## tetragonal K2HgO2 (I4/mmm)
DFT (PBE) results
computed Eg (direct): 2.305 eV

## 2H-SnS2 (P-3m1), -3.6% uniaxial strain along [1-100]
HSE06@PBE results
computed Eg (direct): 2.664 eV
experiment: unstrained SnS2 (CdI2 type (C6), P-3m1): smallest direct gap 2.88 eV (direct transition, optical absorption)

## cubic barium titanium oxide (Pm-3m)
HSE06 hybrid DFT results
computed Eg (direct): 3.224 eV
experiment: band gap 3.41 eV (thermal gap from high-temperature equilibrium conductivity (above 600 C), conductivity minimum vs PO2)

## monoclinic RuFeTe4 (P2/m)
DFT (PBE) results
remark: doubtful: the gap is so narrow that the bands may be crossed or inverted
computed Eg (direct): 0.820 eV